monoclinic (P21/c) Hf0.75Zr0.25O2 with Sr on 3.12% of the cation sites and compensating vacancies on 1.56% of the O sites, stress-free, one quasi-random Hf23Zr8SrO63 cell
functional: r2SCAN+rVV10
theoretical density: 8.870 g/cm³
ω$_{eff}$ of the polar phonons: 340 cm⁻¹

wurtzite GaN with 33.3% Gd on the cation sublattice, (0001) film at -2% biaxial strain, one quasi-random Ga32Gd16N48 cell
functional: r2SCAN+rVV10
theoretical density: 7.118 g/cm³
effective polar phonon wavenumber perpendicular to c: 475 cm⁻¹
effective polar phonon frequency along c: 431 cm⁻¹

solid Al(C10H18N3)H2 (C10H18N3 has SMILES CN(C)Cc1ccc(CN(C)C)[n-]1), molecular crystal, space group P21/c, 4 formula units per primitive cell
functional: rev-vdW-DF2
crystal density: 1.140 g/cm³
lattice parameter along the unique axis: 8.791 Å

Ru$_3$(CO)$_{12}$ crystal, molecular crystal, space group P21/c, 4 formula units per primitive cell
functional: rev-vdW-DF2
crystal density: 2.545 g/cm³
lattice parameter along the unique axis: 14.691 Å
lowest zone-center optical phonon frequency: 22 cm⁻¹